Computed values

Boltzmann equation in the hybrid HSE06 gives Mg2VO3 in Immm (temperature: 300, grain: 20) a mean width of the phonons, as a share of their frequency, at 300 K by the Boltzmann equation in HSE06 of 0.70 % and a share of the lattice thermal conductivity that is tunnelling between modes at 300 K by the Boltzmann equation in HSE06 of 0.88 %.
r²SCAN predicts that Ba3Mg2Cd3 in P63/mcm has a density of 4.75 g/cm³, an energy above competing phases of 83 meV/atom, a cohesive energy of 1.78 eV/atom and a states at Fermi level of 0.83 per eV per atom.
r²SCAN gives Li2BeGeS4 in Pc a density of 2.51 g/cm³, an energy above competing phases of -10 meV/atom and a cohesive energy of 3.92 eV/atom.
r²SCAN+rVV10 predicts that K3AgAl4O8(101) surface in P2_1 (remark: may be polar) has a surface energy of 1.4 J/m².
r²SCAN gives the (211) surface of Zn2GeSiAs4 in I-4 a surface energy of 0.8 J/m².
Boltzmann equation in r²SCAN+U predicts that NiZr(BO3)2 in R-3 (temperature: 300) has a mean width of the phonons, as a share of their frequency, at 300 K by the Boltzmann equation in r2SCAN+U of 1.34 % and a share of the lattice thermal conductivity that is tunnelling between modes at 300 K by the Boltzmann equation in r2SCAN+U of 3.13 %.
r²SCAN gives Ac4SbS3 in I4/mmm a bulk modulus of 68 GPa.
r²SCAN predicts that HfTa9Nb2C6 in P31m has a shear modulus of 142 GPa and a Young's modulus of 359 GPa.
r²SCAN+rVV10 gives K2AgInSb2 in Ibam a formation energy of -0.4 eV per atom.
Meep, on r²SCAN predicts that Lu2RhIr in Fm-3m (gap: HSE06) has a mask's difference in best focus between two pitches of 6.6 nm and a contrast of the mask's dense lines of 94.6 %.
HSE predicts that Sm3VO7 in P2_1/c (remark: 4f levels left out) has a computed band gap of 3.6 eV.
Boltzmann equation in PET-MAD, on a structure that the potential relaxed and DFT didn't gives LiScF4 in P2/c (temperature: 300) a share of the lattice thermal conductivity that is tunnelling between modes at 300 K by the Boltzmann equation in a learned potential of 24.00 %, a share of the heat-carrying phonons' scattering that is by four-phonon collisions at 300 K by the Boltzmann equation in a learned potential of 10.0 %, a free path beyond which half of the heat is carried at 300 K by the Boltzmann equation in a learned potential of 3.0 nm, a lattice thermal conductivity along a at 300 K by the Boltzmann equation in a learned potential of 2.44 W/(m K), a lattice thermal conductivity along b at 300 K by the Boltzmann equation in a learned potential of 2.39 W/(m K) and a lattice thermal conductivity along c at 300 K by the Boltzmann equation in a learned potential of 2.76 W/(m K).